MgMnNb6 (space group Pm-3), -1.6% [111] uniaxial strain; r²SCAN (remark: doubtful: the average over energy may be far from the value at the Fermi level itself, and can even change the other way); density of states within about 0.2 eV of the Fermi level: 0.704 states/eV per atom
Co2S (space group Cmcm), under 6 GPa; rev-vdW-DF2; density of states within about 0.2 eV of the Fermi level: 0.983 states/eV per atom
Al4Cu5Ta (space group P4/mmm), in the unit cell of TaCo5Al4; PBEsol; density of states within about 0.2 eV of the Fermi level: 0.255 states/eV per atom
Ni3Hf3Ge2Si (space group P-62m), (10-10) plane strained biaxially by +3.6%; MS-B86bl; density of states within about 0.2 eV of the Fermi level: 0.473 states/eV per atom